Calculations on Ge₂O₆Zr (P3̄1m) with DFT-HSE06 yield a high-frequency dielectric constant ε∞ of 4.05, a RI of 2.01, a double refraction of 0.008, a below-bandgap Fresnel reflectance of 0.113 and an electronic contribution to the polarizability of 11.3 Å³ per formula unit.
With DFT-r2SCAN, we obtain for Nd₂O₆W (P2₁2₁2₁) a high-frequency dielectric constant ε∞ of 4.36, a lattice contribution to the permittivity ε_latt of 13.8, a RI of 2.09, a double refraction of 0.034, a below-bandgap Fresnel reflectance of 0.124 and an electronic contribution to the polarizability of 16.2 Å³ per formula unit.
With DFT-HSE06, we obtain for beta-K2SO4-type Cl₄CoRb₂ a high-frequency dielectric constant ε∞ of 2.57, a RI of 1.60, a double refraction of 0.023, a below-bandgap Fresnel reflectance of 0.054 and an electronic contribution to the polarizability of 16.8 Å³ per formula unit.
With DFT-HSE06, we obtain for BaPd₂S₄ (P2₁/m) a high-frequency dielectric constant ε∞ of 7.67, a RI of 2.77, a double refraction of 0.322, a below-bandgap Fresnel reflectance of 0.220 and an electronic contribution to the polarizability of 25.9 Å³ per formula unit.
Calculations on InS₂Y (R3m) with r2SCAN and r2SCAN+rVV10 yield a high-frequency dielectric constant ε∞ of 7.98, a lattice contribution to the permittivity ε_latt of 31.9, a RI of 2.82, a double refraction of 0.177, a below-bandgap Fresnel reflectance of 0.228 and an electronic contribution to the polarizability of 17.0 Å³ per formula unit.
With r2SCAN and r2SCAN+rVV10, we obtain for Bi₂OSe₂ (Cmc2₁) a high-frequency dielectric constant ε∞ of 12.2, a lattice contribution to the permittivity ε_latt of 52.8, a RI of 3.50, a double refraction of 0.475, a below-bandgap Fresnel reflectance of 0.308 and an electronic contribution to the polarizability of 23.1 Å³ per formula unit.
Calculations on AlBr₄Cs (Pnma) with DFT-HSE06 yield a high-frequency dielectric constant ε∞ of 2.74, a RI of 1.66, a double refraction of 0.006, a below-bandgap Fresnel reflectance of 0.061 and an electronic contribution to the polarizability of 19.2 Å³ per formula unit.
Calculations on ZnCrO4 (Cmcm) with DFT-HSE06 yield a high-frequency dielectric constant ε∞ of 4.02, a RI of 2.01, a double refraction of 0.167, a below-bandgap Fresnel reflectance of 0.112 and an electronic contribution to the polarizability of 8.57 Å³ per formula unit.
With r2SCAN+U and HSE06, we obtain for O₃TmV (Pnma) a high-frequency dielectric constant ε∞ of 4.64, a lattice contribution to the permittivity ε_latt of 13.7, a RI of 2.15, a double refraction of 0.067, a below-bandgap Fresnel reflectance of 0.134 and an electronic contribution to the polarizability of 7.12 Å³ per formula unit.
With DFT-HSE06, we obtain for Li6CoCl8 (Fm-3m) a high-frequency dielectric constant ε∞ of 2.91, a RI of 1.71, a double refraction of 0.000, a below-bandgap Fresnel reflectance of 0.068 and an electronic contribution to the polarizability of 24.8 Å³ per formula unit.
With DFT-r2SCAN, we obtain for Ba₂GaInO₅ (Imma) a high-frequency dielectric constant ε∞ of 3.96, a lattice contribution to the permittivity ε_latt of 12.6, a RI of 1.99, a double refraction of 0.018, a below-bandgap Fresnel reflectance of 0.110 and an electronic contribution to the polarizability of 16.8 Å³ per formula unit.
Calculations on BaCuO₄ (P1̄) with DFT-HSE06 yield a high-frequency dielectric constant ε∞ of 4.09, a RI of 2.02, a double refraction of 0.587, a below-bandgap Fresnel reflectance of 0.114 and an electronic contribution to the polarizability of 10.9 Å³ per formula unit.
With DFT-HSE06, we obtain for InO₃Si (P3̄1m) a high-frequency dielectric constant ε∞ of 3.43, a RI of 1.85, a double refraction of 0.169, a below-bandgap Fresnel reflectance of 0.089 and an electronic contribution to the polarizability of 7.13 Å³ per formula unit.
With DFT-HSE06, we obtain for La₄N₂S₃ (C2/m) a high-frequency dielectric constant ε∞ of 5.64, a RI of 2.37, a double refraction of 0.053, a below-bandgap Fresnel reflectance of 0.166 and an electronic contribution to the polarizability of 32.5 Å³ per formula unit.
Calculations on Ca₇GeN₆ (Pbcn) with DFT-HSE06 yield a high-frequency dielectric constant ε∞ of 5.21, a RI of 2.28, a double refraction of 0.024, a below-bandgap Fresnel reflectance of 0.153 and an electronic contribution to the polarizability of 30.4 Å³ per formula unit.
Calculations on F₆InTi (P1̄) with r2SCAN+U and HSE06 yield a high-frequency dielectric constant ε∞ of 2.22, a lattice contribution to the permittivity ε_latt of 4.11, a RI of 1.49, a double refraction of 0.018, a below-bandgap Fresnel reflectance of 0.039 and an electronic contribution to the polarizability of 7.82 Å³ per formula unit.